Task: estimate the r2SCAN+rVV10 result for triclinic C18H20Au2N8 [P-1].
Answer: electrons per atom (filled shells, H 1s) 0.6 and band centre from the valence band top (filled shells, H 1s) -5.43 eV

Task: estimate the r2SCAN+U+rVV10 result for triclinic Cs1 Fe2 Ge1 I8 [P1].
Answer: electrons per atom (filled shells, Ge 4p) 1.9, electrons per atom (filled shells, I 5p) 5.4 and band centre from the valence band top (filled shells, I 5p) -1.74 eV

Q: What does r2SCAN give for pyrite-type SnN2?
A: The electrons per atom (filled shells, Sn 5s) is 0.9, the band centre from the valence band top (filled shells, Sn 5s) is -8.47 eV, the electrons per atom (filled shells, Sn 5p) is 1.1, the band centre from the valence band top (filled shells, Sn 5p) is -5.31 eV, the electrons per atom (filled shells, N 2p) is 3.8 and the band centre from the valence band top (filled shells, N 2p) is -4.87 eV.

Q: What does r2SCAN+U give for monoclinic As1 B1 Fe1 Na3 O7 [P21/m]?
A: The electrons per atom (filled shells, Fe 3d) is 5.6, the band centre from the valence band top (filled shells, Fe 3d) is -6.10 eV, the electrons per atom (filled shells, B 2p) is 1.1, the band centre from the valence band top (filled shells, B 2p) is -3.90 eV, the electrons per atom (filled shells, As 4s) is 0.5 and the band centre from the valence band top (filled shells, As 4s) is -9.52 eV.